First-principles data

Q: What does r²SCAN give for an O atom (bonded to 2 Ga and 1 Zn; 1.73 Å from the defect) at interstitial H (charge +1; as a hydroxyl; nearest metals Zn at 2.3 Å, Zn at 2.5 Å, Ga at 2.6 Å, Zn at 2.8 Å and Ga at 2.9 Å) in amorphous Ga-Zn mixed oxide with a molar Ga-to-Zn ratio of 1:2 (remark: such values missed their lab check; a learned potential made the glass; includes a lasting rearrangement of the glass)?
A: The ¹⁷O quadrupole coupling constant (C_Q) is -3.93 MHz and the asymmetry parameter η of the electric field gradient tensor is 0.58.

Task: estimate the r²SCAN on r²SCAN+rVV10 geometries result for one He atom in In$_2$O$_3$ (amorphous) (remark: not checked against measurements; a learned potential made the glass).
Answer: insertion energy at the most favorable site (from the gas phase, negative when bound, median across 5 cells) 0.51 eV

Task: estimate the PBEsol with spin-orbit coupling result for 1L In$_2$SSe$_2$ (α-In$_2$Se$_3$ prototype, bottom→top Se-In-S-In-Se) (relaxed from a polar start, fourfold metal below and sixfold above) (remark: not checked against measurements).
Answer: Γ-point valence band edge referenced to the upper vacuum level -6.258 eV and conduction band edge at Γ with respect to the vacuum level above the slab -5.508 eV

Task: estimate the ωB97M-V//ωB97X-D3(BJ) result for gaseous TeCl(OtBu) (name: (tert-butoxo)chlorotellurium) (remark: not checked against measurements).
Answer: ionization energy without geometry relaxation 8.26 eV, adiabatic ionization potential 8.09 eV, VEA 0.31 eV, EA_ad 1.94 eV and E(neutral) − E(anion) at the anion's equilibrium geometry 3.35 eV

Q: What does HSE06 ΔSCF on r²SCAN+rVV10 geometries give for a surface Zn atom (bonded to 3 O, and to O of the adsorbate; level with the adsorbate-free surface's top heavy atom) beside the adsorbed product of the step MeOH → OMe* + H* (MeOH dissociates at a bond to H) on bare wurtzite ZnO(10$\bar{1}$0) surface (coverage 0.75 per nm²) (remark: its calibration, in a metal, may not carry over; the product may have lower forms)?
A: The Zn 2p3/2 BE (vs. E$_{vac}$ of the adsorbate-free surface, one-point calibration to experiment) is 1026.80 eV.

Q: What does LAK ΔSCF on r²SCAN geometries give for an O atom (of a hydroxyl; neighbours Ga at 1.97 Å (which has 4 O), Ga at 2.22 Å (5 O), Zn at 2.22 Å (5 O); H at 0.972 Å; 0.97 Å from the defect) at interstitial H (charge -1; as a hydroxyl; nearest metals Ga at 2.2 Å, Zn at 2.5 Å, Ga at 2.5 Å, Ga at 2.7 Å and Ga at 3.1 Å) in amorphous Ga-Zn oxide (Ga:Zn = 5:1) (remark: a learned potential made the glass; metals trap two of the electrons; includes a lasting rearrangement of the glass; without the cell's charged background, about 0.2 eV higher per unit of positive charge)?
A: The ΔBE(O 1s) relative to the O mean in the defect-free film is 0.24 eV.

Task: estimate the PBE0-D3(BJ)//ωB97X-D3(BJ) result for the gas-phase ion-pair formation e⁻ + SbH(tBu)2 → SbH(tBu)⁻ + tBu⁺ + e⁻ (remark: not checked against measurements).
Answer: 0 K thermochemical threshold energy 7.48 eV

Task: estimate the r²SCAN result for an O atom (bonded to 3 Ga; 2.88 Å from the defect) (the lower in coupling of 2 such) at an O vacancy holding two H (charge 0; as two H on metals; the missing O was bonded to 3 Ga; nearest metals Ga at 1.9 Å, Ga at 1.9 Å, Ga at 2.1 Å, Ga at 3.1 Å and Ga at 3.6 Å) in amorphous In-Ga mixed oxide with a molar In-to-Ga ratio of 1:5 (remark: such values missed their lab check; a learned potential made the glass).
Answer: ¹⁷O quadrupole coupling constant (C_Q) 5.12 MHz and asymmetry parameter η of the electric field gradient tensor 0.59

Task: estimate the r²SCAN-D4//ωB97X-D3(BJ) result for the gas-phase ligand exchange Rh(acac)(cod) + SiH2Cl2 → RhH(cod) + SiHCl2OC(CH3)(CHC(CH3)(O)) (acac: acetylacetonate, cod: 1,5-cyclooctadiene) (remark: not checked against measurements).
Answer: enthalpy change of the reaction at 298 K 114.1 kJ mol⁻¹

Task: estimate the r²SCAN+rVV10 result for a loss peak (mostly the O-H stretch of OH bonded to Hf) in the infrared difference spectrum (after less before, reacting groups only, field normal to the surface, 20 cm-1 line width) of the step O-H* + Si(nPr)Cl3 → O-Si(nPr)Cl2* + HCl on hydroxylated ($\bar{1}$11)-oriented monoclinic HfO$_2$ surface with 2.3 × 10¹⁴ terminal and 2.3 × 10¹⁴ bridging OH per cm² (1.3 nm² cell) (remark: such values missed their lab check in r2SCAN+rVV10; the product may have lower forms).
Answer: harm. freq. 3809 cm-1

Task: estimate the r²SCAN+rVV10 result for the band of the rock of CH3 bonded to C (mixed with the C-C stretch of CH3 bonded to C; the 3rd highest in wavenumber of 3 such; 2 modes per cell) at the reacting site before the step O-SiH2(NHtBu)* + H2O → O-SiH2(OH)* + tBuNH2 (earlier: SiH2(NHtBu)2 binds at O-H and loses NHtBu as tBuNH2) on amorphous InGaZnO$_4$ surface model (OH coverage = 6.9 nm⁻²) (1.2 nm² cell) (remark: such values missed their lab check in r2SCAN+rVV10; one small patch, and a learned potential made the glass).
Answer: lowest harmonic frequency in the band 938 cm-1 and harmonic frequency ω of the band's highest-frequency mode 966 cm-1

Task: estimate the ωB97X-D3(BJ) result for the gas-phase ligand-exchange reaction SiCl(CH$_3$)$_3$ + GeH$_4$ → SiHCl(CH$_3$)$_2$ + GeH$_3$CH$_3$.
Answer: distance between the newly bonded Si and H atoms in the first product 1.48 Å, Si–H Mayer bond order in the first product (new bond) 0.95, Hirshfeld atomic charge of silicon in product 1 0.37 e, Ge-C distance (new bond, second product) 1.95 Å, Ge–C Mayer bond order in the second product (new bond) 1.06 and Hirshfeld charge on Ge in the second product 0.28 e

Q: What does LAK on r²SCAN geometries give for a Zn atom (neighbours O at 1.92, 2.01, 2.14 and 2.25 Å; H at 1.69 Å; nearest metal Zn at 2.80 Å; 1.69 Å from the defect) at an O vacancy holding one H (charge +1; as H on metal; the missing O was bonded to 1 In and 3 Zn; nearest metals Zn at 1.7 Å, Zn at 2.0 Å, Zn at 2.3 Å, In at 2.8 Å and In at 3.1 Å) in amorphous In-Zn mixed oxide with a molar In-to-Zn ratio of 1:2 (remark: such values missed their lab check; a learned potential made the glass; includes a lasting rearrangement of the glass)?
A: The C_Q (e²qQ/h) of ⁶⁷Zn is -23.1 MHz and the asymmetry parameter η of the electric field gradient tensor is 0.62.

Task: estimate the PBEsol ΔSCF on r²SCAN geometries result for P$_{Si}$-N$_{O}$ in hafnon (HfO$_4$Si) (charge -2, atom: Hf with 7 O at 2.03 to 2.45 Å and 1 N at 2.14 Å, 2.1 Å from the defect) (remark: such values missed their lab check, which had only other elements; the frozen core may make Hf's shifts 10 to 20% too large).
Answer: Hf 4f core-level shift relative to the perfect crystal -1.44 eV

Q: What does BEEF-vdW on rev-vdW-DF2 geometries give for an ordered monolayer of the thiol C11H24OS (R-SH → RS* + H*, R = 11-hydroxyundecyl, H* on a surface anion) on bare AlN(10-10) (4.32 molecules per nm², 2 per cell) (remark: not checked against measurements)?
A: The ΔE$_{rxn}$ per molecule (vs uncoated surface + gas, negative if favourable) is -3.49 eV.

Task: estimate the harmonic transition-state theory on RPBE//rev-vdW-DF2 result for SiH$_3$Cl* → SiH$_3$* + Cl* on Ni/Si-terminated NiSi(111) with 0.6 iPr-dad per nm² (1.54 nm² cell, iPr-dad: 1,4-diisopropyl-1,4-diazabutadiene) (remark: an adsorbed state may be short-lived; the saddle is mainly another motion than the bond's breaking; further bonds break past the saddle).
Answer: log10(k$_1$/s⁻¹), forward step, T = 200 °C 8.9, log10(k$_1$/s⁻¹), forward step, T = 300 °C 9.3 and log10(k$_1$/s⁻¹), forward step, T = 400 °C 9.6